DFT results

Task: estimate the DFT (r2SCAN) result for a Cu interstitial defect (Cuᵢ) in zircon-type hafnium silicate (in the lowest form on its migration path) (remark: the supercell may bias an open shell's anisotropy; not checked against measurements).
Answer: minimum eigenvalue of the elastic dipole tensor P(q = +2), electron chemical potential at the VBM (positive for a defect that expands the host) 7.2 eV, intermediate principal value of the elastic dipole tensor (positive = expansive) for charge state +2, Fermi level at the VBM 11.2 eV and largest elastic dipole eigenvalue at charge +2, Fermi energy at the valence-band maximum (positive if the lattice expands) 15.5 eV

Q: What does HSE06+rVV10 on r2SCAN+rVV10 geometries give for individual Re atom on a free-standing graphene membrane with one C vacancy, its 3 undercoordinated neighbours replaced by N (remark: the same calculation in r2SCAN+rVV10 missed its lab check; a second code binds it more weakly)?
A: The ΔETS for atom permeation, referenced to the gas-phase atom is -1.47 eV.

Q: What does DFT (r2SCAN) give for a Ga atom (neighbours O at 1.82, 1.88 and 1.91 Å; H at 1.55 Å; nearest metal Zn at 2.96 Å; 1.55 Å from the defect) at an O vacancy holding one H (charge -1; as H on metal; the missing O was bonded to 2 In and 1 Ga; nearest metals Ga at 1.7 Å, In at 2.6 Å, Ga at 3.2 Å, Zn at 3.3 Å and In at 3.5 Å) in low-density amorphous InGaZnO₄ (4.75 g/cm³) (remark: such values missed their lab check; a learned potential made the glass; it may ionize in a larger cell; metals trap two of the electrons, and in HSE06 such forms are almost never as stable as charge +1)?
A: The ⁷¹Ga quadrupolar coupling constant C_Q is -27.1 MHz and the ηQ is 0.10.

Task: estimate the r2SCAN ΔSCF on r2SCAN+rVV10 geometries result for a C atom (in C2F3O2; bonded to 2 O and C) of reacted CF3COOH (split into C2F3O2 (on Ir) and H (on O)) on Ir(111) with one fcc-bound O atom per four top-layer Ir atoms (2×2 periodicity) (coverage 0.98 per nm²) (remark: not checked against measurements; other products may be lower).
Answer: chemical shift of the carbon 1s binding energy relative to C with 2 O and one C as neighbours in CF₃COOH vapour after adding the work function of the surface without adsorbate -3.29 eV, initial-state term of ΔEB(C 1s) relative to C bonded to 2 O and C in gaseous CF₃COOH (adsorbate-free work function φ added to the surface EB) 0.60 eV and final-state part of ΔBE(C 1s) vs. C bonded to 2 O and C in CF₃COOH(g) (work function Φ of the adsorbate-free surface added) -3.89 eV

Q: What does binary-encounter-Bethe (BEB) theory on Hartree-Fock orbitals with an ωB97M-V threshold give for gaseous AlH(OH2) (name: aquahydridoaluminium) (remark: not checked against measurements; a structure keeps a stray imaginary mode)?
A: The maximum total EI cross section is 7.38 Å² and the energy of the electron-impact ionisation cross-section maximum is 50 eV.

Task: estimate the PBE0-D3(BJ) on r2SCAN+rVV10 geometries result for the reaction Ta-O + NH3 → Ta-NH2 + H-O of one molecule with one Ta-O bond in glassy Ta₂O₅ (at one 2.02 Å bond picked as typical, with the attacked Ta bonded to 6 O, and the leaving O to 2 Ta at an angle of 167° to the bond) (remark: a learned potential made the glass; the attacked bond doesn't fully break; a higher saddle may lie on the way).
Answer: calculated gamma-point energy gap of the simulation cell at the TS geometry 5.05 eV

Q: What does r2SCAN+rVV10 give for a substrate-free ZrO₂ film 6 cation layers thick, cut parallel to the (100) plane of the non-polar Pbcn crystal (indexed on a 5.0 × 5.6 × 5.2 Å cell, at +1.5% biaxial strain, bare) (remark: not checked against measurements; the Pbcn crystal isn't quite a minimum)?
A: The cation layer 1–2 spacing (surface layer = 1, avg. of both sides) is 2.454 Å, the cation layer 2–3 spacing (surface layer = 1, avg. of both sides) is 2.496 Å and the cation layer 3–4 spacing (surface layer = 1, avg. of both sides) is 2.478 Å.

Task: estimate the HSE06 on r2SCAN geometries result for a Zn atom (bonded to 4 O; 3.10 Å from the defect) at interstitial H (charge +1; as a hydroxyl; nearest metals In at 2.3 Å, In at 2.6 Å, In at 2.7 Å, In at 2.7 Å and Ga at 3.0 Å) in amorphous multicomponent oxide with In, Ga and Zn cations in a mole ratio of 2:2:1 (remark: such values missed their lab check; a learned potential made the glass; includes a lasting rearrangement of the glass).
Answer: ⁶⁷Zn quadrupole coupling C_Q (eQV_zz/h) 20.0 MHz

Task: estimate the DFT (PBEsol) result for the band of the Si-O stretch of OH bonded to Si (mixed with the motion of the slab's own bonds; one mode per cell) at the reacting site after the step Mo(CO)6 → Mo(CO)5* + CO on alpha-cristobalite SiO₂ (101) surface carrying 4.9 × 10¹⁴ single silanols/cm² (1.6 nm² cell) (remark: such values missed their lab check in r2SCAN+rVV10; the product may have lower forms).
Answer: harmonic wavenumber 947 cm^-1

Task: estimate the optB88-vdW on rev-vdW-DF2 geometries result for an ordered monolayer of the phosphonic acid C8H19O3P (R-PO(OH)2 → RPO3H* + ½ H2, R = octyl) on unmodified silver (111) (4.63 molecules per nm², 1 per cell) (remark: this kind of calculation missed its lab check; such changes were mostly too negative; noisy by about 0.05 eV).
Answer: overlayer-induced change in work function ΔW -0.81 eV

Q: What does DFT (r2SCAN) give for an O atom (bonded to 1 In and 2 Ga; 2.79 Å from the defect) at an O vacancy holding one H (charge +1; as H on metal; the missing O was bonded to 2 In and 1 Ga; nearest metals Ga at 1.7 Å, In at 2.1 Å, In at 3.3 Å, In at 3.5 Å and Ga at 3.6 Å) in amorphous multicomponent oxide with In, Ga and Zn cations in a mole ratio of 2:3:1 (remark: not checked against measurements; a learned potential made the glass; without the cell's charged background, about 0.2 eV higher per unit of positive charge; with the core hole its sign may differ)?
A: The initial-state chemical shift of the O 1s binding energy from its mean in the defect-free film is -0.23 eV and the ΔEB(O 1s, initial state) with respect to the same site in the defect-free cell is 0.14 eV.

Task: estimate the r2SCAN + Boltzmann transport with a constant relaxation time result for CsCl-type LaIn (Pm-3m) (r2SCAN structure) (remark: this method missed its lab check on Hall coefficients for a constant mean free path; the lattice has imaginary phonons at 295 K in one or more functionals; the mean Hall coefficient's sign depends on the scattering that is assumed).
Answer: ordinary low-field Hall coefficient RH at 295 K (negative for electrons) -11.6 ×10⁻¹⁰ m³/C

Task: estimate the PBEsol + Boltzmann transport with a constant mean free path result for LaIrP (I4₁md, #109) (r2SCAN structure) (remark: the same calculation in r2SCAN missed its lab check).
Answer: nH(295 K) from the magnitude of the mean Hall coefficient 3.13 ×10²² cm⁻³ and Hall mobility per nm of mean free path at 295 K 1.02 cm2/V·s

Task: estimate the HISS result for an Ir interstitial defect (Irᵢ) in monoclinic hafnium oxide (net spin 1 μB at charge +4 and 0 μB at charge +3) (remark: an unsure charge correction; such values missed their lab check).
Answer: emission bandwidth at 0 K for electron capture by a center of charge +4 0.53 eV

Task: estimate the DFT (r2SCAN) result for polar Pca2₁ ZrO₂ containing Gd on 6.25% of cation sites together with compensating O-site vacancies on 1.56% of O sites ((111) film at -2% biaxial strain, one quasi-random Zr30Gd2O63 cell, uniform polarization reversal with the polar and spacer layers swapping roles) (remark: the same calculation in r2SCAN+rVV10 missed its lab check; the polar phase is strongly distorted; real films switch at far lower fields).
Answer: homogeneous-switching coercive field from the path's steepest slope, forward 3.7 MV/cm and Ec,int from the path's maximum slope, backward direction 3.7 MV/cm

Task: estimate the HSE06 on r2SCAN geometries result for an In atom (with a share of the trapped electrons; neighbours O at 2.10, 2.15, 2.19 and 2.31 Å; nearest metal In at 2.80 Å; 2.64 Å from the defect) at interstitial H (charge -1; as a hydroxyl; nearest metals Ga at 2.4 Å, In at 2.6 Å, Zn at 2.9 Å, Ga at 3.1 Å and Ga at 3.3 Å) in amorphous multicomponent oxide with In, Ga and Zn cations in a mole ratio of 1:1:2 (remark: such values missed their lab check, which had only other elements; a learned potential made the glass; metals trap two of the electrons, and in HSE06 such forms are almost never as stable as charge +1; includes a lasting rearrangement of the glass).
Answer: quadrupole coupling constant C_Q of ¹¹⁵In -202 MHz and ηQ 0.81

Task: estimate the r2SCAN+rVV10 result for the reaction Hf* + 4 F* + 3 HBr(g) → Hf vacancy + HfFBr3(g) + 3 HF(g) at a top Hf atom (originally bonded to already come out onto the surface, 6.3 Å from its site, and has 6 F) on fluorinated monoclinic HfO2(-111), with 18.3 F per nm² (in a rebuilt form of the surface, 1.31 nm² cell) (remark: this method missed its lab check on which materials etch; the surface has many rebuilt forms, and lower ones may exist; the surface is metastable, as it has a lower form).
Answer: net reaction energy per atom removed 3.41 eV

Task: estimate the rev-vdW-DF2//PBE0-D3(BJ) result for the gas-phase reaction Zr(CH3O)(MeCp)2(CH3) → Zr(CH3O)(MeCp)(CH3) + MeCp (remark: not checked against measurements).
Answer: heat of reaction, ΔH, at 298 K 369.2 kJ mol⁻¹

Task: estimate the RPBE//rev-vdW-DF2 result for Al(CH₃)₂F* → Al(CH₃)₂* + F* on the Al-terminated Al₃Ta(110) surface.
Answer: transition-state energy relative to the adsorbed reactant 0.59 eV and ETS relative to the gas-phase reactant -0.18 eV

Task: estimate the HISS result for a Si vacancy near the interface of SiO2 on the polar faces of 4H-SiC (6.4 Å into the 4H-SiC from interface 2, the C face, (000-1), of 4H-SiC against SiO2, at a site bonded to 4 C) (remark: one site in one model; the same calculation in HSE06 missed its lab check).
Answer: thermodynamic transition level ε(-1/-2) relative to the 4H-SiC valence band maximum 2.80 eV, thermodynamic transition level ε(-2/-3) relative to the 4H-SiC valence band maximum 3.14 eV and thermodynamic transition level ε(-3/-4) relative to the 4H-SiC valence band maximum 3.63 eV

Task: estimate the TASK result for an N vacancy near the Si₃N₄/polar-GaN interfaces (6.0 Å into the GaN from interface 2, the N face, (000-1), of GaN against Si3N4, at a site bonded to 4 Ga) (remark: one site in one model; one charge is only metastable; the same calculation in HSE06 missed its lab check).
Answer: Et − Ev (+3/+2), GaN -0.07 eV, Et − Ev (+3/+1), GaN -0.14 eV and Et − Ev (+2/+1), GaN -0.20 eV

Task: estimate the ωB97M-V/SMD//B3LYP-D4 result for the second intermediate in the aqueous cleavage of the Si-O bond of Si(OSi(OH)3)F2-OSi(OH)3 (a cluster model of SiO2) by HF (3 further explicit waters, etchant at 1 mol/L, associative path; at this point: adduct).
Answer: Wiberg index of the scissile Si–O bond to the leaving group 0.40, charge of the central Si in Knizia's intrinsic atomic orbital scheme 2.05 e and charge of the departing O atom in the intrinsic atomic orbital basis -0.87 e

Q: What does dielectric-dependent range-separated hybrid r2SCAN give for Cu on Sn's site in free-standing monolayer 1T-SnS2 (remark: such values missed their lab check)?
A: The (0/-) CTL above the VBM is 1.74 eV, the (0/-) CTL below the CBM is 1.85 eV, the ε(0/-1) vs. vacuum is -6.29 eV, the (-/2-) CTL above the VBM is 3.09 eV, the (-/2-) CTL below the CBM is 0.50 eV and the ε(-1/-2) vs. vacuum is -4.94 eV.

Q: What does rev-vdW-DF2//r2SCAN+rVV10 give for the etch step *RuO2F + *F → RuO2F2(g) (the Ru is an adatom, and takes F from the terrace) on Ru(0001) with a terrace F coverage of 1.0 nm⁻² (1.01 nm² cell) (remark: not checked against measurements; a structure isn't fully relaxed; its electronic state is in doubt)?
A: The ΔE_rxn before desorption of the products is 0.25 eV and the desorption energy of the product molecule is 4.63 eV.

Task: estimate the ωB97M(2)//PBE0-D3(BJ) result for the gas-phase reaction Bi(SH)3 → Bi(SH)2 + SH (remark: not checked against measurements).
Answer: bond dissociation enthalpy (BDE) at 298 K 225.8 kJ mol⁻¹

Q: What does a mean-field microkinetic model on rev-vdW-DF2 (worse than guessing on published processes) give for Rh thermal ALD process [RhCl(PF₃)₂]2/CH₃CH₂I/H₂ on Rh(111) (doses: 10 Pa for 2 s then 100 Pa for 10 s then 100 Pa for 10 s, with 5 s purges) (remark: this model missed its lab check; self-limited growth)?
A: The net Rh loading per cycle at T = 100 °C is 0.33 atoms/nm², the net Rh loading per cycle at T = 200 °C is 4.3 atoms/nm², the net Rh loading per cycle at T = 300 °C is 7.6 atoms/nm² and the net Rh loading per cycle at T = 400 °C is 8.1 atoms/nm².

Task: estimate the HSE06 on r2SCAN geometries result for a Ga atom (neighbours O at 1.83, 1.85 and 1.89 Å; H at 2.00 Å; nearest metal Ga at 3.06 Å; 1.64 Å from the defect) at an O vacancy holding one H (charge 0; as H on metal; the missing O was bonded to 3 Ga; nearest metals Ga at 1.6 Å, Ga at 2.1 Å, Ga at 2.1 Å, Zn at 3.4 Å and Ga at 3.5 Å) in non-crystalline Ga-Zn oxide of metal composition Ga:Zn = 2:1 (remark: a learned potential made the glass; this form is never the stable one in HSE06).
Answer: s-orbital spin population in the atom's PAW sphere 0.056 electrons, α minus β p-electron population in the atom's PAW sphere 0.062 electrons and d-orbital spin population in the atom's PAW sphere 0.010 electrons

Q: What does hybrid DFT (HSE06) give for F on O's site in amorphous In-Ga-Zn oxide (In:Ga:Zn = 1:2:1) (at an O site originally bonded to Zn at 1.93 Å, Zn at 1.94 Å, Zn at 2.01 Å, Ga at 2.02 Å) (remark: a learned potential made the glass; not checked against measurements; one site in one model)?
A: The reaction energy ΔE for V_O (charge 0) + ½F₂ → filled site (charge +1) with EF at the conduction band minimum (negative if favourable) is -4.64 eV and the reaction energy ΔE for V_O (charge +2) + ½F₂ → filled site (charge +1) with EF at the conduction band minimum (negative if favourable) is -4.38 eV.

Q: What does RPBE//rev-vdW-DF2 give for the bond scission of adsorbed CH₃CH₂CH₂CH₃ that gives CH₃CH₂CH₂CH₂* and H* on nickel (111) (remark: not checked against measurements)?
A: The ΔE_rxn (species adsorbed separately) is 0.62 eV.

Q: What does transition-state theory on HSE06-D3(BJ)//r2SCAN+rVV10 give for the reaction SiH2Cl2(g) → SiH2Cl* + Cl* (dissociative adsorption; the two halves go to the two atoms of one dimer) at whichever two nearby dimer atoms give the lowest path (bare Si and bare Si) on clean Ge(001)-2×1, with its top layer of Si (2.56 nm² cell) (remark: r2SCAN+rVV10 missed its lab check on barriers)?
A: The common logarithm of the barrier-crossing frequency per free site, in s⁻¹, from the gas at 1 Torr and 400 °C is 4.3 and the common logarithm of the barrier-crossing frequency per free site, in s⁻¹, from the gas at 1 Torr and 500 °C is 3.9.

Task: estimate the PBE0-D3(BJ)//ωB97X-D3(BJ) result for the reactant complex (RC) for MoCl₅ + SiH(NH₂)₃ → MoHCl₄ + SiCl(NH₂)₃ in the gas phase (doublet; second reactant: a molecular model of a hydride on nitride; surface modeled: silicon nitride) (remark: not checked against measurements).
Answer: relative enthalpy ΔH at 298 K (isolated reactants taken as zero) -105.5 kJ mol⁻¹

Q: What does LAK on r2SCAN geometries give for bismuth-doped SiGe (F-43m) with a dopant concentration of 7.3×10²⁰ atoms/cm³ (3.12% of the germanium replaced) (ordered alloy, periodic array of neutral dopants, at the undoped r2SCAN lattice, no spin-orbit coupling) (remark: the same calculation in HSE06 missed its lab check)?
A: The optical effective mass of the undoped host in the rigid-band approximation at the same electron concentration is 0.376 m₀ and the unscreened free-carrier plasma energy from rigid filling of the undoped host's conduction bands to the same electron concentration is 1.64 eV.